rVV10 run on In4SnSe7 (P-3m1, no. 164) finished: single-crystal elastic constant C44 = 11.07 GPa, Voigt-Reuss-Hill Poisson ratio ν_VRH = 0.323
DFT (r2SCAN) run on Cu2CaSe2 (P-3m1, no. 164) finished: formation energy = -0.97 eV/atom
DFT-PBEsol run on trirutile Ta2ZnO6, -3% strain applied along the [001] axis finished: lowest optical-branch frequency at the BZ center (negative for an imaginary mode) = 32.58 1/cm, mean electronic dielectric constant ε∞ = 5.606, isotropically averaged refractive index n(λ → ∞) = 2.368, optical birefringence (extraordinary minus ordinary) = 0.058
DFT (LDA) run on Zn7Se6Te (R3m) (remark: doubtful: the gap is so narrow that the bands may be inverted) finished: CBM effective mass = 0.07 m_0
rev-vdW-DF2 run on AuGaTe2 (P1) finished: average volume per atom = 28.7 Å³/atom
optB86b-vdW run on TaRh (P21/m) finished: average volume per atom = 15.8 Å³/atom
DFT-PBEsol run on Na2InYIBr5 (P1) (remark: doubtful) finished: directional harmonic mean hole mass ⟨1/mh*⟩⁻¹ = 3.465 m_0
DFT (r2SCAN) run on ZnN6 (C2, no. 5) (remark: doubtful: two programs disagree under PBEsol) finished: formation energy = 0.40 eV/atom [measured: ZnN6 (phase not stated): formation enthalpy = 52 kcal/mol, or 0.322 eV/atom (298.15 K)]
SG4 run on CuLiTe (F-43m, no. 216) finished: directional harmonic mean hole mass ⟨1/mh*⟩⁻¹ = 0.235 m_0, Hill shear modulus = 22.85 GPa, Hill-averaged Young's modulus = 60.05 GPa, single-crystal elastic constant C11 = 74.46 GPa, single-crystal elastic constant C12 = 43.47 GPa
MS1 run on PbSrS2 (P4/mmm, no. 123) finished: average volume per atom = 27.3 Å³/atom
DFT-PBEsol run on Sn2CdZnBa2 (C2/m, no. 12) finished: average volume per atom = 31.7 Å³/atom
DFT-PBEsol run on KAuSe2 (P4/mbm) finished: lowest optical-branch frequency at the BZ center (negative for an imaginary mode) = 21.51 1/cm, orientation-averaged phonon thermal conductivity at room temperature = 2.256 W m⁻¹ K⁻¹, κL perpendicular to c at room temperature = 0.535 W m⁻¹ K⁻¹, κL along the c axis at room temperature = 5.698 W m⁻¹ K⁻¹, mean phonon thermal conductivity κph at room temperature, excluding phonon-isotope scattering = 2.277 W m⁻¹ K⁻¹